Simulation summary

Task: estimate the r2SCAN meta-GGA result for the (100) surface plane of Ba1 Pd1 Pt1 Sn2 (P4/nmm) (Ba1 Pd1 Pt1 Sn2 termination above Ba1 Pd1 Pt1 Sn2).
Answer: surface energy 0.80 J/m2

Q: What does r2SCAN meta-GGA give for the (31-2) surface plane of Ge1 Ni1 (C2/m) (2 Ge termination above Ni)?
A: The surface energy is 1.30 J/m2.

Q: What does r2SCAN meta-GGA give for the (001) surface plane of Co1 Si1 Ta1 (Pnma) (Co termination above Si)?
A: The surface energy is 3.13 J/m2.

Task: estimate the r2SCAN meta-GGA result for the (100) surface plane of C2 Tc1 U1 (Pnma) (UTc termination above C).
Answer: surface energy 2.89 J/m2